Q: What does PET-OMAD-S (machine-learned potential) give for BaGe2 (barium digermanide) in P-3m1?
A: The formation energy is -0.55 eV per atom.